Simulation summary

r2SCAN predicts that CdLuCsBr6 (space group P312) has a ΔEf of -1.88 eV atom⁻¹.
rMS-RPBEl gives AlCa2C4 (space group I4/mmm) a ΔEf of 1.32 eV atom⁻¹.
MACE-MPA-0 (machine-learned potential) predicts that NiMg5 (space group P4/mmm) has a ΔEf of -0.05 eV atom⁻¹.
r2SCAN gives BaAg2GeSSe3 (space group P1) a ΔEf of -0.87 eV atom⁻¹.